a freestanding ZrO2 membrane with (001) faces and 6 cation layers, derived from the polar oIII polymorph (Pca2_1) (polar axis c, 1×2 cell, with 2 × (OH⁻ added on the positive face and H⁺ added on the negative face), doped with 2 N for O and 1 O vacancy per 53 Å² cell, dopants in the outermost cation layer at the polarization's negative face) was studied in one-shot HSE06 on r2SCAN+rVV10 orbitals and geometries (remark: not checked against measurements), where its N solution energy E_sol (NH3 as source, H2O as by-product) equals 1.774 eV per N.